{"compound": "Ba3VO5", "space_group": "I4/mcm, #140", "method": "r2SCAN+U", "B [GPa]": 77}
{"compound": "LaBiO3", "space_group": "Pnma, #62", "system": "at 600 K", "method": "r²SCAN", "a-axis lattice thermal conductivity [W/m·K]": 1.8, "lattice thermal conductivity along the b axis [W/m·K]": 2.0, "c-axis lattice thermal conductivity [W/m·K]": 1.9}
{"compound": "Ca2Hf3S8", "space_group": "C2/m", "method": "r²SCAN", "maximum polar LO phonon wavenumber [1/cm]": 368}
{"compound": "rhombohedral perovskite lanthanum orthochromite", "method": "r2SCAN+U", "1D u_rms(La) at 0 K [Å]": 0.033, "1D u_rms(Cr) at 0 K [Å]": 0.034, "1D u_rms(O) at 0 K [Å]": 0.058}
{"compound": "BaZnBe2(BO3)2F2", "space_group": "P-3, #147", "system": "at 600 K", "method": "r²SCAN", "phonon frequency below which 50% of the heat is carried for a grain size of 100 nm [1/cm]": 120, "phonon frequency below which 90% of the heat is carried for a grain size of 100 nm [1/cm]": 685}
{"compound": "hafnium zirconate", "space_group": "I4_1md, #109", "system": "at 300 K", "method": "r²SCAN", "force from third-order IFCs as % of that from second-order IFCs at classical thermal displacements": 12, "percentage of the inverse lifetime of heat-carrying phonons due to four-phonon collisions": 11, "tunnelling contribution as a percentage of thermal conductivity": 38}
{"compound": "Zn3P2S8", "space_group": "P-4n2, #118", "system": "at 600 K", "method": "r²SCAN", "lattice contribution to the thermal conductivity along a within one grain of size 100 nm [W/m·K]": 1.3, "b-axis κph within one 100 nm crystallite [W/m·K]": 1.3, "single-grain lattice thermal conductivity κl (c axis, 100 nm grain) [W/m·K]": 1.8}
{"compound": "BiTe", "space_group": "P-3m1", "method": "r2SCAN+rVV10", "remark": "may be too low, without LO-TO splitting", "phonon cutoff frequency [1/cm]": 143}